Computed values

[rev-vdW-DF2//r2SCAN+rVV10] amorphous Al₂O₃ with 7.2×10¹⁴ OH/cm², reaction O-H* + WCl5 → O-WCl4* + HCl at a full inhibitor layer of (dimethylamino)trimethylsilane (bound by SiMe3(NMe2) + H* → SiC3H9* + C2H7N; 2.7 per nm²), in-plane cell area 1.11 nm² (remark: not checked against measurements; from a constrained structure, not a true saddle; one patch of a glass that a learned potential made; the slab has a lower form): ΔE‡ relative to the separated reactants = 0.91 eV, activation barrier from the adsorbed state = 1.48 eV, transition-state energy difference between the inhibited and uninhibited surfaces (inhibited − uninhibited, each at its best site) = 2.11 eV
[r2SCAN on r2SCAN+rVV10 geometries] OSG (SiCOH) with one methyl group per three Si atoms (modeled as Si₃₀C₁₀O₅₅H₃₀), reaction Si-CH3 + H2O → Si-OH + CH4 of one molecule with one Si-CH3 bond, at one 1.83 Å bond picked as typical, with the attacked Si bonded to O at 1.61, O at 1.63, O at 1.65 and C at 1.83 Å, and the leaving C to 3 H and 1 Si at angles of 110°, 111° and 112° to the bond (remark: barely checked against measurements; the glass is a bond-switching model; probably about 0.2 eV too low, to judge by coupled cluster on molecules): saddle-point energy (isolated molecule + pristine glass taken as zero) = 1.89 eV, barrier height from the molecule's lowest-energy configuration adjacent to the bond = 2.19 eV
[optB88-vdW//r2SCAN+rVV10] amorphous Si₃N₄ film surface with NH₂ and NH site densities of 4.3 and 4.3 nm⁻², respectively, reaction [C5HF6O2]* + MoO2Cl2 → Cl* + [C5HF6O2]MoO2Cl at a full inhibitor layer of hexafluoroacetylacetone (enol) (bound by Hhfac + NH2* → C5HO2F6* + NH3; 1.7 per nm²), less one molecule per cell,, in-plane cell area 1.16 nm² (remark: not checked against measurements; its edge-sharing tetrahedra may be unusually reactive; one patch of a glass that a learned potential made; the slab has a lower form): ΔE‡ relative to the separated reactants = 1.17 eV, activation barrier from the adsorbed state = 2.38 eV, ΔEr for forming the adsorbed products from the non-interacting reactants = -0.34 eV, reaction energy between isolated reactants and isolated products = 0.63 eV
[rev-vdW-DF2//r2SCAN+rVV10] amorphous Ta2O5 with 4.7 OH per nm², reaction [C4H9O3P]H* + Ru(EtCp)2 → [C4H9O3P]Ru(EtCp)* + EtCpH (Ru(EtCp)2 = bis(ethylcyclopentadienyl)ruthenium) at a full inhibitor layer of butylphosphonic acid (bound by BuPO3H2 + OH* → PC4H10O3* + H2O; 4.7 per nm²), less one molecule per cell,, 1.27 nm² cell (remark: not checked against measurements; from a constrained structure, not a true saddle; one patch of a glass that a learned potential made; the reference layer relaxed to a lower form; the slab has a lower form): ΔE‡ relative to the separated reactants = 0.38 eV, activation barrier from the adsorbed state = 1.07 eV
[rev-vdW-DF2//r2SCAN+rVV10] model native oxide of Cu: Cu₂O(100), bridging OH coverage 5.6 per nm², reaction Ru(tmm)(CO)3 → Ru(tmm)(CO)2* + CO (Ru(tmm)(CO)3 = tricarbonyl(trimethylenemethane)ruthenium) at a full inhibitor layer of 3-hexyne (bound by hexyne + H* → C6H11*; 2.8 per nm²), less one molecule per cell,, in-plane cell area 1.43 nm² (remark: not checked against measurements): ΔE‡ relative to the separated reactants = 1.31 eV, activation barrier from the adsorbed state = 1.98 eV, transition-state energy difference between the inhibited and uninhibited surfaces (inhibited − uninhibited, each at its best site) = 0.39 eV, ΔEr for forming the adsorbed products from the non-interacting reactants = 0.97 eV, reaction energy between isolated reactants and isolated products = 1.46 eV
[r2SCAN+rVV10] amorphous SiO2 with 4.1 OH per nm², reaction O-H* + Ru(cymene)(chd) → O-Ru(cymene)(chd·H)* (Ru(cymene)(chd) = (1,3-cyclohexadiene)(p-cymene)ruthenium) at a full inhibitor layer of bis(dimethylamino)dimethylsilane (bound by SiMe2(NMe2)2 + H* → SiC4H12N* + C2H7N; 2.1 per nm²), 1.45 nm² cell (remark: not checked against measurements; an unconfirmed saddle; one patch of a glass that a learned potential made; the slab has a lower form): ΔE‡ relative to the separated reactants = 0.79 eV, activation barrier from the adsorbed state = 1.62 eV, transition-state energy difference between the inhibited and uninhibited surfaces (inhibited − uninhibited, each at its best site) = 1.42 eV
[rev-vdW-DF2//r2SCAN+rVV10] bare Ru(0001) surface, reaction [C4H9S]* + MoCl5 → Cl* + [C4H9S]MoCl4 at a full inhibitor layer of butanethiol (bound by BuSH → C4H9S* + ½ H2; 5.7 per nm²), in-plane cell area 1.57 nm² (remark: not checked against measurements; the top may be a constrained point on the way into the layer): ΔE‡ relative to the separated reactants = 1.26 eV
[rev-vdW-DF2//r2SCAN+rVV10] amorphous HfO₂ with 6.7×10¹⁴ OH/cm², reaction O-H* + HfCp2Me2 → O-Hf(C5H5)2Me* + CH4 (HfCp2Me2 = bis(cyclopentadienyl)dimethylhafnium) at a full inhibitor layer of butanethiol (bound by BuSH + OH* → C4H9S* + H2O; 3.3 per nm²), in-plane cell area 1.19 nm² (remark: not checked against measurements; a spectator ligand has slipped on or left its metal; a surface atom is drawn up, over an unknown barrier; an unconfirmed saddle; one patch of a glass that a learned potential made): ΔE‡ relative to the separated reactants = 1.65 eV, activation barrier from the adsorbed state = 2.26 eV, transition-state energy difference between the inhibited and uninhibited surfaces (inhibited − uninhibited, each at its best site) = 1.92 eV
[rev-vdW-DF2//r2SCAN+rVV10] bare TiN(100), reaction Ru(EtCp)(dmpd) → Ru(EtCp)* + dmpd* (Ru(EtCp)(dmpd) = (2,4-dimethylpentadienyl)(ethylcyclopentadienyl)ruthenium) at a full inhibitor layer of trimethoxy(propyl)silane (bound by Si(nPr)(OMe)3 → SiC5H13O2* + CH3O*; 1.7 per nm²), 1.78 nm² cell (remark: not checked against measurements; a structure isn't fully relaxed; from a constrained structure, not a true saddle): ΔE‡ relative to the separated reactants = 4.84 eV, transition-state energy difference between the inhibited and uninhibited surfaces (inhibited − uninhibited, each at its best site) = 4.46 eV
[r2SCAN+rVV10] Si₅₂N₅₆H₁₆ model of Si-rich a-SiN:H with 13% hydrogen content, reaction Si-N + H2O → Si-OH + H-N of one molecule with one Si-N bond, representative scissile bond of 1.71 Å, attacked Si center 4-fold coordinated by N, departing N 3-fold by Si, angled 105° and 117° from that bond (remark: barely checked against measurements; the glass is a bond-switching model; probably about 0.2 eV too low, to judge by coupled cluster on molecules; the attacked bond doesn't fully break): saddle-point energy (isolated molecule + pristine glass taken as zero) = 1.39 eV, barrier height from the molecule's lowest-energy configuration adjacent to the bond = 1.90 eV
[PBE0-D3(BJ) on r2SCAN+rVV10 geometries] Si₂₂C₂₂O₃₃H₆₆ model of organosilicate glass (SiCOH) with a methyl-to-silicon ratio of 1, reaction Si-O + HBr → Si-Br + H-O of one molecule with one Si-O bond, at a typical Si–O–Si linkage of 148°, breaking bond 1.63 Å, target Si bonded to 3 O and 1 C, leaving O to 2 Si (remark: barely checked against measurements; the glass is a bond-switching model; probably about 0.2 eV too low, to judge by coupled cluster on molecules): saddle-point energy (isolated molecule + pristine glass taken as zero) = 1.19 eV, barrier height from the molecule's lowest-energy configuration adjacent to the bond = 1.44 eV
[rev-vdW-DF2//r2SCAN+rVV10] amorphous InGaZnO₄ with 6.9×10¹⁴ OH/cm², reaction [C4H9S]* + MoO2Cl2 → Cl* + [C4H9S]MoO2Cl at a full inhibitor layer of butanethiol (bound by BuSH + OH* → C4H9S* + H2O; 5.2 per nm²), less one molecule per cell,, in-plane cell area 1.16 nm² (remark: not checked against measurements; an unconfirmed saddle; one patch of a glass that a learned potential made; the slab has a lower form): ΔE‡ relative to the separated reactants = -0.31 eV, activation barrier from the adsorbed state = 0.11 eV
[rev-vdW-DF2//r2SCAN+rVV10] bare Mo(110) surface, reaction Ru(tmm)(CO)3 → C7H5O3Ru* + H* (by C-H scission; Ru(tmm)(CO)3 = tricarbonyl(trimethylenemethane)ruthenium) at a full inhibitor layer of pyridine (bound by pyridine → C5H4N* + ½ H2; 4.6 per nm²), in-plane cell area 1.54 nm² (remark: not checked against measurements): ΔE‡ relative to the separated reactants = 2.13 eV, activation barrier from the adsorbed state = 2.54 eV, transition-state energy difference between the inhibited and uninhibited surfaces (inhibited − uninhibited, each at its best site) = 6.73 eV, ΔEr for forming the adsorbed products from the non-interacting reactants = 1.00 eV
[r2SCAN on r2SCAN+rVV10 geometries] Zr₂Al₂O₇ with an amorphous structure, reaction Al-O + H2O → Al-OH + H-O of one molecule with one Al-O bond, one reaction site chosen for a low transition state: 1.81 Å bond, attacked Al 5-fold coordinated by O, leaving O linked to 1 Al and 2 Zr, making angles of 101° and 125° with the bond (remark: barely checked against measurements; a learned potential made the glass; other bonds change too; probably about 0.2 eV too low, to judge by coupled cluster on molecules; the search is unsure in glasses with a metal; the attacked bond doesn't fully break): saddle-point energy (isolated molecule + pristine glass taken as zero) = 0.46 eV, barrier height from the molecule's lowest-energy configuration adjacent to the bond = 0.17 eV
[r2SCAN+rVV10] bare W(110) surface, reaction [C4H11O3P]* + Ru(tmm)(CO)3 → [C4H11O3P]Ru(tmm)(CO)2* + CO (Ru(tmm)(CO)3 = tricarbonyl(trimethylenemethane)ruthenium) at a full inhibitor layer of butylphosphonic acid (bound by BuPO3H2 → PC4H10O3* + ½ H2; 5.4 per nm²), in-plane cell area 1.48 nm² (remark: not checked against measurements; from a constrained structure, not a true saddle): ΔE‡ relative to the separated reactants = 6.18 eV, activation barrier from the adsorbed state = 6.66 eV
[PBE0-D3(BJ) on r2SCAN+rVV10 geometries] a-SiBCN containing 8 at.% H (Si₂₈B₂₄N₅₄C₈H₁₀ cell), reaction Si-C + HF → Si-F + H-C of one molecule with one Si-C bond, lowest among the bonds of this kind examined (remark: barely checked against measurements; the glass is a bond-switching model; this glass's gap and easiest reactions may be those of defects; probably about 0.2 eV too low, to judge by coupled cluster on molecules; the molecule may have easier ways to react; the attacked bond doesn't fully break): saddle-point energy (isolated molecule + pristine glass taken as zero) = -0.40 eV